ferroelectric o-phase (Pca21) Hf0.5Zr0.5O2 (001) layer between two grounded Ti-terminated TiN (111) contacts, 8 cation planes thick, ordered alloy, rock-salt TiN strained to fit the film, abrupt single-domain model, polarization counted from cubic fluorite, with 1/2 H added for each outermost cation at its top interface, polarized toward the top interface; RPBE on r²SCAN+rVV10 geometries (remark: not checked against measurements; the reference film became distorted at an interface); change in electron barrier height at the top interface relative to the stoichiometric interface 1.00 eV
(101)-oriented α-cristobalite SiO2 with surface concentrations of 2.4 × 10¹⁴ OSi(CH3)3/cm² and 2.4 × 10¹⁴ OH/cm², F atom (in F3S; bonded to S; F-S 1.59 Å) of reacted SF4 (split into CH3F3S (with CH3 from the slab, with no bond to the surface) and F (on Si)), coverage 0.61 per nm²; HSE06 ΔSCF on r²SCAN+rVV10 geometries (remark: its lab check passed, but had no case like this; one of several forms of this termination; other products may be lower); F 1s binding energy (referenced to the vacuum level of the adsorbate-free surface, calibrated to one measured line) 692.40 eV
BP (F-43m) with Si on 1.56% of the B sites (6.7×10²⁰ cm⁻³), periodic array of neutral dopants, at the undoped r2SCAN lattice, no spin-orbit coupling; r²SCAN (remark: not checked against measurements); penetration of the Fermi level into the conduction band of the impurity-free host with as many electrons in a uniform positive background 0.193 eV
the reaction cyclo[C(CH3)(NCH3)N(CH3)SiH]* → cyclo[C(CH3)(NCH3)N(CH3)Si]* + H* on Ni/Si-terminated NiSi(010) (axes b < a < c); r²SCAN+rVV10//rev-vdW-DF2 (remark: not checked against measurements; a bond is so stretched that an adsorbate may be little more than its pieces); reaction energy at infinite separation of the adsorbed species -0.24 eV
HCOOH(ads) → HCO(ads) + OH(ads) on EtCp-precovered Mo(110) (2.3 (EtCp) per nm²), 1.75 nm² cell; rev-vdW-DF2; carbon-oxygen distance in the activated complex (bond being broken) 1.88 Å; ν_imag of the transition state (magnitude, slab frozen) 349 1/cm; net Bader charge of the adsorbate at the transition state -1.28 e; ZPE correction to E_a,fwd -0.07 eV
conversion of adsorbed RhCl(PF3)2 and adsorbed boron into adsorbed Rh(PF3)2 and adsorbed BCl on Rh(100); harmonic transition-state theory on optB88-vdW//rev-vdW-DF2 (remark: the same calculation in rev-vdW-DF2 missed its lab check on barriers; a bond is so stretched that an adsorbate may be little more than its pieces; the barrier may be far too high, as the path may not begin at the reactant's lowest pose); log10 of the site-normalized forward rate constant in s⁻¹ at unit coverages, 200 °C 2.9; log10 of the site-normalized forward rate constant in s⁻¹ at unit coverages, 300 °C 4.6; log10 of the site-normalized forward rate constant in s⁻¹ at unit coverages, 400 °C 5.8
H-Si(100) surface (2×1, 1 H on each dimer atom), etch step (*Si)2(*SiH)Si• + HCl(g) → (*Si)2(*SiH)SiCl + H(g) (the dangling bond taking Cl from HCl), 1.18 nm² cell; transition-state theory on RPBE//r²SCAN+rVV10 (remark: r2SCAN+rVV10 missed its lab check on barriers; semilocal DFT tends to lower or remove radicals' barriers); log10(r/s⁻¹) for barrier crossing per vacant site from the gas at 1 Torr and 25 °C -8.3; log10(r/s⁻¹) for barrier crossing per vacant site from the gas at 1 Torr and 250 °C -3.0; log10(r/s⁻¹) for barrier crossing per vacant site from the gas at 1 Torr and 600 °C 0.0
amorphous phase of In-Ga-Zn-O with 10:1:1 cation stoichiometry, O atom (bonded to 3 In and 1 Ga; 3.95 Å from the defect) at interstitial H (charge +1; as a hydroxyl; nearest metals Zn at 2.5 Å, In at 2.8 Å, In at 2.9 Å, In at 3.0 Å and In at 3.0 Å); r²SCAN (remark: not checked against measurements; a learned potential made the glass; the structure isn't a minimum in HSE06; includes a lasting rearrangement of the glass; without the cell's charged background, about 0.2 eV higher per unit of positive charge; with the core hole its sign may differ); ΔE_B(O 1s, initial state) with respect to the pristine-film O average 0.17 eV; initial-state ΔBE(O 1s) vs. the same atom without the defect -0.36 eV
protolytic elimination of HI from Ti(NH2)I3 + NH3 to form Ti(NH2)2I2 in the gas phase; ωB97X-D3(BJ); 298 K reaction entropy at 1 bar -8.2 J/(mol K); change in zero-point energy on reaction -11.4 kJ/mol
one NO molecule on free-standing graphene with a six-atom hole (one ring) whose 6 rim atoms are replaced by O, in its physisorption well on the way out; RPBE-D3(0) on r²SCAN+rVV10 geometries; total magnetization 1 μ_B
hydrogenated amorphous silicon carbonitride (SiCN:H) with 21% H (modelled as Si46N32C26H28), one NH3 molecule, at one cell's bottleneck, in a ring of 10 Si, 6 C and 4 N atoms, centred 1.79 Å from the nearest atom of the undisturbed glass, closest contact H to N 1.85 Å; rev-vdW-DF2 on r²SCAN+rVV10 geometries (remark: not checked against measurements; the glass is a bond-switching model; for the intact gas, which may also react with the glass); E_a for permeation (highest transition state on the easiest route through the glass vs. the free gas) 0.50 eV
P2O5-SiO2 glass with an atomic ratio Si:P of 8:1 (model composition Si32P4O74), reaction P=O + HCl → P(Cl)-OH of one molecule with one P=O bond, at one 1.45 Å bond picked for a low transition state and for a low product, with the attacked P bonded to 4 O, and the double bond's O to 1 P; r²SCAN on r²SCAN+rVV10 geometries (remark: barely checked against measurements; the glass is a bond-switching model; probably about 0.2 eV too low, to judge by coupled cluster on molecules; a higher saddle may lie on the way); energy of the transition state with respect to the separated reactants (free molecule and glass) 1.19 eV; activation barrier ΔE‡ referenced to the molecule's most stable precursor state at the bond 0.06 eV
4H-silicon carbide, complex formed by a Si antisite on the C site and Ti on the Si site, 4H polytype, charge +1, spin 1/2, on the quasi-cubic site of C and the quasi-cubic site of Si, about C3v symmetry, nucleus: C with 3 Si at 1.86 to 1.90 Å and 1 Ti at 1.97 Å, 3.02 Å from the atom with the most spin, mean of 3 alike; DD-PBE0 on HSE06 geometries; A_iso(¹³C) 6.05 MHz; ¹³C anisotropic hyperfine parameter b (A∥ = a + 2b) 4.57 MHz; spin density integrated over the atom's Voronoi cell 0.041 electrons
bare CoSi2(111), ending in a Si-Co-Si trilayer, Cl atom (bonded to Ta, and to Si of the surface; one of 2 alike) of intact adsorbed TaCl5, coverage 0.91 per nm²; PBEsol ΔSCF on r²SCAN+rVV10 geometries (remark: not checked against measurements; at best metastable, as a reacted form is lower); ΔE_B(Cl 2p3/2) + Φ(adsorbate-free surface), relative to the average over 5 Cl bonded to Ta in gaseous TaCl5 -1.77 eV
AlN (aluminum nitride), complex formed by Hf on the Al site and Zn on the Al site, charge -1, spin 1/2, about Cs symmetry, nucleus: N with 3 Al at 1.87 to 1.89 Å and 1 Hf at 2.13 Å, 2.13 Å from the atom with the most spin; PBEsol on HSE06 geometries; ¹⁴N nuclear quadrupole coupling constant 0.52 MHz; spin density integrated over the atom's Voronoi cell 0.046 electrons
TiAl (titanium aluminide) (No. 123), L10 structure, in tension along [110], other stresses relaxed; RPBE (remark: past the first instability in r2SCAN); tensile stress (true) at 16.2% extension 9.11 GPa; tensile stress (true) at 17.5% extension 8.12 GPa
adsorbed Hf(CH3) on the silicon-terminated (210) surface of HfSi (indexed with b < c < a); RPBE//rev-vdW-DF2 (remark: the same calculation in rev-vdW-DF2 missed its lab check); E_form (ref. Hf(s), CH4(g), H2(g)) 1.35 eV
gas-phase ion-pair formation e⁻ + Hf(OMe)4(OMe2) → Hf(OMe)4⁻ + Me2O⁺ + e⁻; B2GP-PLYP-D3(BJ)//ωB97X-D3(BJ) (remark: not checked against measurements); minimum energy thermochemically required for the reaction at 0 K 11.17 eV
an O vacancy with added N near the interface of amorphous ZrO2 on amorphous Al2O3, 0.1 Å into the amorphous Al2O3 from interface 1; HSE (remark: one site in one model; this method missed its lab check); E(+2/0) − E_V, with E_V of amorphous ZrO2 1.94 eV; E(0/-1) − E_V, with E_V of amorphous ZrO2 2.33 eV
pristine Cu2O(111), surface Cu atom (bonded to O, and to O of the adsorbate; 0.6 Å below the adsorbate-free surface's top heavy atom) beside reacted MeSO3H (split into CH3O3S (on Cu) and H (on O)), coverage 0.81 per nm²; PBEsol ΔSCF on r²SCAN+rVV10 geometries (remark: its lab check passed, but had no case like this; another termination may be more stable; the surface is metastable, as it has a lower form; includes a rearrangement of the slab; its calibration, in a metal, may not carry over; other products may be lower; less sure for a transition metal in a compound); Cu 2p3/2 binding energy (referenced to the vacuum level of the adsorbate-free surface, calibrated to one measured line) 937.60 eV
Ti3AlC(001)/m-HfO2(001)/Ti3AlC(001) stack, Cl on C's site (0.8 Å into the electrode from the electrode's outer plane; nearest its centre are Cl at 0.0 Å, Ti at 2.3 Å and Ti at 2.3 Å) in a stack; PBEsol on r²SCAN geometries (remark: atoms' shifts narrowly missed their lab check; one small model of the interface; includes a wider rearrangement of the stack; the stack's own moments are left out); defect-induced initial-state Hf 4f core-level shift for one atom 4.0 Å from the defect center 0.04 eV; defect-induced initial-state Ti 2p core-level shift for one atom 4.1 Å from the defect center 0.11 eV
SiIOCH3* → SiOCH3* + I* elementary reaction on Si-terminated ZrSi2 ((021) facet, axes c < a < b); r²SCAN+rVV10//rev-vdW-DF2 (remark: not checked against measurements); reaction energy at infinite separation of the adsorbed species -0.97 eV
insertion HfCl4(g) + SiHCl(g) → Hf(SiHCl2)Cl3(g); PBE0-D3(BJ)//ωB97X-D3(BJ) (remark: the same calculation in ωB97M-V missed its lab check on transition metals' reaction enthalpies; the bond is only partly broken in the product); enthalpy change of the reaction at 298 K -102.7 kJ/mol
amorphous indium-gallium oxide (1:1 In:Ga), O atom (bonded to 4 In; 3.12 Å from the defect) at an O vacancy with one H 3.2 Å away (charge -1; as H on metal; the missing O was bonded to 1 In and 2 Ga; the metals nearest to the vacant site are In at 1.7 Å, Ga at 1.7 Å, Ga at 2.2 Å, Ga at 2.6 Å and Ga at 3.5 Å); HSE06 on r²SCAN geometries (remark: such values missed their lab check; a learned potential made the glass; metals trap two of the electrons, and in HSE06 such forms are almost never as stable as charge +1; includes a lasting rearrangement of the glass; the sign means little, as η is near 1); C_Q(¹⁷O) 1.24 MHz